{"formula": "Zr2CS MAX phase", "case": "(11-20) face, 5.1 Å film", "xc": "r2SCAN", "N(E) within ~0.2 eV of EF [states/eV per atom]": 0.392}
{"formula": "PtCo2Fe", "sg": "#47", "case": "(110) face, 8.4 Å film", "xc": "PBEsol", "N(E) within ~0.2 eV of EF [states/eV per atom]": 0.983, "spin polarization near the Fermi level [%]": -57.10, "largest single-site spin moment (m_max) [Bohr magnetons]": 2.820}
{"formula": "PdRuGe2", "sg": "#4", "xc": "PBEsol", "remark": "doubtful", "N(E) within ~0.2 eV of EF [states/eV per atom]": 0.190}
{"formula": "FeB-type TiSi", "case": "(100) face, 6.5 Å film", "xc": "rVV10", "remark": "doubtful", "N(E) within ~0.2 eV of EF [states/eV per atom]": 0.588}
{"formula": "Ni2Co3Si10", "sg": "#12", "case": "(100) face, 11.0 Å film", "xc": "LDA", "N(E) within ~0.2 eV of EF [states/eV per atom]": 0.372}
{"formula": "VTaN2", "sg": "#187", "case": "(11-20) face, 8.6 Å film", "xc": "PBE", "N(E) within ~0.2 eV of EF [states/eV per atom]": 0.651}
{"formula": "CuTe", "sg": "#225", "case": "(110) face, 3.8 Å film", "xc": "LDA", "N(E) within ~0.2 eV of EF [states/eV per atom]": 1.100}
{"formula": "GeTe", "sg": "P63/mmc", "case": "(10-10) surface, 18.4 Å film", "xc": "PW91", "remark": "doubtful", "N(E) within ~0.2 eV of EF [states/eV per atom]": 0.175}
{"formula": "FeB-type HfSi", "sg": "Pnma", "case": "(010) surface, 3.8 Å film", "xc": "PBE", "N(E) within ~0.2 eV of EF [states/eV per atom]": 0.616}
{"formula": "trigonal BaSi2", "sg": "#164", "xc": "PBEsol", "N(E) within ~0.2 eV of EF [states/eV per atom]": 0.377}
{"formula": "MgSb2", "sg": "#11", "case": "(100) face, 9.1 Å film", "xc": "PBE", "N(E) within ~0.2 eV of EF [states/eV per atom]": 0.431}
{"formula": "B20 PtAl", "sg": "P213", "xc": "PBE", "remark": "doubtful", "N(E) within ~0.2 eV of EF [states/eV per atom]": 0.183}
{"formula": "Nb2C", "case": "(10-10) thin film, about 11 Å thick, with Ta for the outermost Nb", "xc": "PBEsol", "N(E) within ~0.2 eV of EF [states/eV per atom]": 0.755}
{"formula": "IrCoAl2", "case": "(110) film, about 8 Å thick, with Ge for the outermost Al", "xc": "LDA (VWN)", "N(E) within ~0.2 eV of EF [states/eV per atom]": 0.526}
{"formula": "CaGa2", "sg": "P63/mmc", "case": "(10-10) surface, 11.7 Å film", "xc": "PBE", "remark": "doubtful: the cells may differ in a second way, such as a distortion that only some of them made, so their differences needn't come from the stated change", "N(E) within ~0.2 eV of EF [states/eV per atom]": 0.649}
{"formula": "cuprostibite (Cu2Sb)", "case": "(100) face, 9.9 Å film", "xc": "vdW-DF2", "N(E) within ~0.2 eV of EF [states/eV per atom]": 0.285}
{"formula": "Cu2Ag", "sg": "#164", "xc": "r2SCAN", "N(E) within ~0.2 eV of EF [states/eV per atom]": 0.275, "Fermi velocity averaged over the Fermi surface [10⁵ m/s]": 11.88}
{"formula": "tetragonal LaC2", "sg": "#139", "case": "(110) face, 5.6 Å film", "xc": "PBE", "N(E) within ~0.2 eV of EF [states/eV per atom]": 0.344}
{"formula": "MgAl2Si2", "case": "(11-20) film, about 8 Å thick (on the ordered crystal's own axes)", "xc": "PBEsol", "N(E) within ~0.2 eV of EF [states/eV per atom]": 0.126}
{"formula": "InAlTe3", "sg": "Cm", "case": "sheet, 2 layers", "xc": "PBEsol+D3", "N(E) within ~0.2 eV of EF [states/eV per atom]": 0.158}
{"formula": "Al2Ti", "case": "(010) thin film, about 12 Å thick", "xc": "LDA", "N(E) within ~0.2 eV of EF [states/eV per atom]": 0.495}
{"formula": "MoWN2", "sg": "#156", "case": "(11-20) face, 8.7 Å film", "xc": "PBEsol", "N(E) within ~0.2 eV of EF [states/eV per atom]": 0.558}
{"formula": "TiVSi4", "sg": "Amm2", "case": "(010) surface, 6.9 Å film", "xc": "r2SCAN", "N(E) within ~0.2 eV of EF [states/eV per atom]": 0.449}
{"formula": "NiSi2", "sg": "#164", "case": "(0001) face, 15.9 Å film", "xc": "revPBE", "N(E) within ~0.2 eV of EF [states/eV per atom]": 0.431}